compound, system, functional, remark, ground-state intrinsic atomic orbital (IAO) charge on the carbon atom [e]
nitrided SiO2 film on the polar 4H-SiC surfaces, C atom (bonded to 3 Si at 1.79 to 1.83 Å; 0.0 Å from the defect's centre; 0.9 Å into the 4H-SiC from the interface at the C face (000-1) of 4H-SiC) at a C dangling bond (backed by three Si) (charge -1; 0.9 Å into the 4H-SiC from the interface at the C face (000-1) of 4H-SiC) in a stack, hybrid DFT (HSE06), one small model of the interface, -1.19